[optB88-vdW//rev-vdW-DF2] the reaction Rh(cyclo[CH2CH2CHCHCH2CHCHCH])(acac)* → Rh(acac)* + cyclo[CH2CH2CHCHCH2CHCHCH]* on Rh(211), acac: acetylacetonate (remark: the same calculation in rev-vdW-DF2 missed its lab check): activation barrier from the adsorbed reactant = 0.51 eV
[transition-state theory on optB88-vdW//r2SCAN+rVV10] a-Si3N4 with 4.3 NH2/nm² and 4.3 NH/nm², reaction [C2HN3]H* + RuO4 → [C2HN3]ORuO2(OH)* at a full inhibitor layer of 1,2,4-triazole (bound by triazole + NH2* → C2H2N3* + NH3; 3.4 per nm²), 1.16 nm² cell, gas at 10 Pa (remark: not checked against measurements; its edge-sharing tetrahedra may be unusually reactive; one patch of a glass that a learned potential made; the slab has a lower form; with estimated vibrations): log10 of the net rate per site in s⁻¹, ignoring competing reactions (150 °C) = -6.6, log10 of the net rate per site in s⁻¹, ignoring competing reactions (250 °C) = -5.3, log10 of the net rate per site in s⁻¹, ignoring competing reactions (350 °C) = -4.4
[DFT-LDA] a 4-layer stack of InSe in AbbA BccB CbbC BccB stacking, sites lettered from the bottom, anions in capitals (remark: not checked against measurements): valence band maximum relative to the vacuum above = -5.581 eV, conduction band minimum relative to the vacuum above = -4.875 eV
[HSE06 hybrid DFT] ZrO2 (polar orthorhombic, No. 29) doped with La on 3.12% of cation sites and F on 1.56% of anion sites, stress-free, one quasi-random Zr31LaO63F cell, single domain, axis 1 the long one and 3 along the polarization as counted from fluorite (remark: not checked against measurements): elastic constant C11 = 331 GPa, elastic constant C22 = 393 GPa, elastic constant C33 = 384 GPa, elastic constant C23 = 130 GPa, elastic constant C13 = 96 GPa, elastic constant C12 = 129 GPa
[r2SCAN with HSE06 band edges + a polaron self-interaction correction] rutile tin dioxide, B_Sn (remark: this method missed its lab check on levels): zero phonon line (electron capture at charge 0) = 1.27 eV, relaxation energy (electron capture at charge 0) = 0.79 eV, mean phonon energy (electron capture at charge 0) = 64 meV, lower bound on the Huang Rhys factor (electron capture at charge 0) = 12.4, classical barrier to nonradiative capture (electron capture at charge 0) = 0.07 eV
[transition-state theory on r2SCAN+rVV10] SiO2 glass, one CH4 molecule, at one cell's bottleneck, in a ring of 9 Si and 9 O atoms, centred 2.05 Å from the nearest atom of the undisturbed glass, closest contact H to O 1.96 Å (remark: not checked against measurements; a learned potential made the glass; uncertain by an order of magnitude or more; a real film may be far more permeable): log10 of the permeability in mol/(m s Pa) (that cell's, dilute gas, 25 °C) = -42.7, log10 of the permeability in mol/(m s Pa) (that cell's, dilute gas, 200 °C) = -32.5, log10 of the permeability in mol/(m s Pa) (that cell's, dilute gas, 400 °C) = -27.3, log10 of the permeability in mol/(m s Pa) (that cell's, dilute gas, 900 °C) = -21.9
[r2SCAN with semicore states] amorphous phase of In-Ga-Zn-O with 5:1:3 cation stoichiometry, In atom (bonded to 6 O at 2.12 to 2.38 Å), defect-free, quenched sample 1 (remark: such values missed their lab check, which had only other elements; a learned potential made the glass; the sign means little, as η is near 1): quadrupole coupling C_Q of ¹¹⁵In = 148 MHz
[DD-PBE0 on HSE06 geometries] IGZO in P2/m, #10, Mn_Ga, Ga and Zn ordered in rows, charge 0, spin 2, about Cs symmetry, nucleus: In with 6 O at 2.15 to 2.27 Å, 3.66 Å from the atom with the most spin (remark: the isotropic part lacks core polarization): isotropic ¹¹⁵In hyperfine coupling a = 7.72 MHz, axial ¹¹⁵In hyperfine coupling b (A∥ = a + 2b) = 0.68 MHz